Simulation summary

Compound & Symmetry & Case & Theory & Average distance from each atom to its closest neighbor [Å] & Shortest Ru–neighbor distance in the first coordination shell [Å] & Maximum distance from Ru to its first-shell neighbors [Å] \\
\hline
RuMo$_7$N$_8$ & P-3m1 & biaxially strained by -1.5% in the (0001) plane, cell otherwise fixed & DFT-PBEsol & 2.118 & 2.182 & 2.182 \\